Simulation summary

According to PBE, a nanosheet of HfTiN2Cl2 (remark: doubtful) has an electron affinity χ of 5.58 eV.